First-principles data

We ran rev-vdW-DF2 on Ta2SiSeTe (space group P3m1) and found that its bulk modulus B0 is 54 GPa.

We ran r²SCAN on MgTaRu2 (space group Fm-3m) and found that its bulk modulus B0 is 215 GPa.

When AgCuZnSiTe4 (space group I-4) is calculated with r²SCAN, the bulk modulus B0 is 52 GPa.

When Li2MgGeTe4 (space group I-4) is calculated with GGA-PBEsol, the bulk modulus B0 is 27 GPa.

We ran SevenNet-0 (machine-learned potential) on Sr5Pd (space group P4/mmm) and found that its bulk modulus B0 is 16 GPa.

When ScTlS2 (space group R-3m) is calculated with GGA-PBEsol, the bulk modulus B0 is 57 GPa.

When TaMoPt4 (space group Pmmm) is calculated with MACE-MPA-0 (machine-learned potential), the bulk modulus B0 is 265 GPa.

We ran GGA-PBEsol on CoPd2PtNi4 (space group P4/mmm) and found that its bulk modulus B0 is 226 GPa.

When LiNbOsSn (space group F-43m) is calculated with PET-OMAD-S (machine-learned potential), the bulk modulus B0 is 167 GPa.

We ran PET-MAD-S 1.6 (machine-learned potential) on AuCu2GeTe4 (space group I-42m) and found that its bulk modulus B0 is 56 GPa.

We ran HSE03 on LaCoIn6 (space group P4/mmm) and found that its bulk modulus B0 is 65 GPa.

When TiNbN (space group P4/nmm) is calculated with HSE, the bulk modulus B0 is 241 GPa.

When Ti3Rh4Ni (space group P4/mmm) is calculated with PET-OMat-S (machine-learned potential), the bulk modulus B0 is 188 GPa.

When KLuTe2 (space group R-3m) is calculated with MACE-MPA-0 (machine-learned potential), the bulk modulus B0 is 28 GPa.

We ran GGA-PBEsol on Zn4GeSb3 (space group Pm-3m) and found that its bulk modulus B0 is 68 GPa.

When Sr3Al (space group P4/mmm) is calculated with GGA-PBEsol, the bulk modulus B0 is 18 GPa.

When Pd8AgAu (space group P2/m) (on the lattice of Cu8AgAu) is calculated with PET-OMat-S (machine-learned potential), the bulk modulus B0 is 366 GPa.

We ran MACE-MPA-0 (machine-learned potential) on Zr2CoPtCu2Ga2 (space group P-4m2) (remark: doubtful: it relaxed to a cell whose proportions differ from the given one's by over 8%) and found that its bulk modulus B0 is 154 GPa.

When RuCo2CuNiAl5 (space group Amm2) is calculated with MACE-MPA-0 (machine-learned potential), the bulk modulus B0 is 174 GPa.

We ran PET-OMAD-S (machine-learned potential) on LaY3Si4 (space group Cm) (ordered Cm structure with 44% unlike-atom pairs) and found that its bulk modulus B0 is 79 GPa.

When ordered Hf0.5Zr0.5Zn2 (space group Immm) is calculated with MACE-MPA-0 (machine-learned potential), the bulk modulus B0 is 90 GPa.

When UTi2 (space group Fd-3m) is calculated with GGA-PBEsol, the bulk modulus B0 is 111 GPa.

When Cd2ZnC10N4O8H14Cl4 (space group P-1) is calculated with PET-OMat-S (machine-learned potential), the bulk modulus B0 is 19 GPa.

We ran PET-OMAD-S (machine-learned potential) on Ta5Pd (space group P4/mmm) and found that its bulk modulus B0 is 191 GPa.